PbCd2Se3 (lead cadmium selenide) (Imm2, orthorhombic) by DFT-PBEsol → conduction-band effective mass 0.34 mₑ
Ga (Cmce), -0.8% uniaxial strain along [010] by MACE-MPA-0 (machine-learned potential) → strain energy E_s 0.188 meV atom⁻¹, σ (uniaxial, tension positive) -0.355 GPa